TaCo3 (space group I4/mmm) | BEEF-vdW | density of states within about 0.2 eV of the Fermi level 1.088 states/eV per atom | mean Fermi velocity 2.525 10⁵ m/s | spin polarisation near the Fermi level -55.41 % | largest spin moment on one atom 1.041 μB